First-principles data

At the DFT-PBEsol level, Pb2ScBiO6 (space group R-3, no. 148) (-0.75% [0001] uniaxial strain) shows an average electron effective mass of 0.53 m_e.

According to WC, K2SrPbSi2O7 (space group P3) has an average electron effective mass of 3.78 m_e.

At the rVV10 level, C2H6Cl5SeTa (space group Cmc21, no. 36) (remark: doubtful) shows an average electron effective mass of 4.30 m_e.

According to DFT-PBEsol, CdMg7S6Se2 (space group P3m1, no. 156) has an average electron effective mass of 0.24 m_e.

According to mBJ, baddeleyite-type hafnium dioxide (biaxially strained by -2.25% in the (001) plane, cell otherwise fixed) has an average electron effective mass of 1.22 m_e.

According to TASK, B6As5Sb (space group Pm, no. 6) (biaxial ε∥ = -2%, (100) plane) has an average electron effective mass of 0.28 m_e.

According to DFT-r2SCAN, ilmenite-type LN (+2.25% [1-100] uniaxial strain) (remark: doubtful) has an average electron effective mass of 2.74 m_e.

According to DFT-r2SCAN, Cs3SbO4 (space group Imm2, no. 44) has an average electron effective mass of 0.44 m_e.

According to r²SCAN+D3(BJ), LiCdCl3 (space group Cmc21) has an average electron effective mass of 0.48 m_e.

According to DFT-HSE06, CaP4 (space group P21/c, no. 14) has an average electron effective mass of 0.71 m_e.

According to DFT-PBEsol, Mg4Nb2O9 (space group P3, no. 143) (remark: doubtful) has an average electron effective mass of 4.70 m_e.

At the HLE17 level, C6H8As2 (space group P21/c, no. 14) (at a pressure of 2 GPa) shows an average electron effective mass of 0.45 m_e.

According to DFT-PBEsol, CsRbLi2SnO4 (space group P-1) has an average electron effective mass of 0.43 m_e.

According to DFT-r2SCAN, alpha-tellurium(IV) oxide (space group P41212, no. 92) (biaxial ε∥ = +3%, (001) plane) has an average electron effective mass of 0.92 m_e.

According to rev-vdW-DF2, SeO3 (space group Cmcm) has an average electron effective mass of 0.66 m_e.

At the MS2 level, Pb2AlBiO6 (space group I4/m, no. 87) shows an average electron effective mass of 0.71 m_e.